CuAlTi2O6 [R3] (+2.4% biaxial strain in the (0001) plane, other dimensions held) was studied in DFT (PBEsol), where its strain energy equals 17.92 meV per atom and its average in-plane normal stress (+ tensile, − compressive) equals 11.68 GPa.

GaAlO3 [Cm] (+0.75% equibiaxial strain in (001)) was studied in MACE-MPA-0 (machine-learned potential), where its strain energy equals 1.275 meV per atom and its average in-plane normal stress (+ tensile, − compressive) equals 2.636 GPa.

Bi5Sb3 [R3m] (under uniaxial strain of +1.6% in the [11-20] direction, other dimensions fixed) was studied in DFT (PBE), where its strain energy equals 1.818 meV per atom and its tension-positive uniaxial stress equals 1.099 GPa.

Within PET-OMAD-S+D3(BJ) (machine-learned potential), In6PAs4Sb [Pm] (-1% biaxial strain in the (001) plane) is found to have a strain energy of 1.902 meV per atom and an average in-plane normal stress (+ tensile, − compressive) of -1.122 GPa.

Within MACE-MPA-0 (machine-learned potential), ordered YIn0.5Ga0.5O3 [P-6m2] (+1% axial strain in the [11-20] direction) is found to have a strain energy of 0.584 meV per atom and a tension-positive uniaxial stress of 1.361 GPa.

PbSn2Se3 [P-3m1] (-4.5% uniaxial strain along [0001], other dimensions held) was studied in SevenNet-l3i5 (machine-learned potential), where its strain energy equals 11.49 meV per atom and its tension-positive uniaxial stress equals -2.895 GPa.

CuMnAs [Pmm2] (+1% equibiaxial strain in (001)) was studied in SevenNet-l3i5 (machine-learned potential), where its strain energy equals 0.894 meV per atom and its average in-plane normal stress (+ tensile, − compressive) equals 0.973 GPa.

Within PET-OMAD-S (machine-learned potential), TaNbV2O10 [Pm] (-1.2% biaxial strain in the (100) plane) is found to have a strain energy of 3.895 meV per atom and an average in-plane normal stress (+ tensile, − compressive) of -4.078 GPa.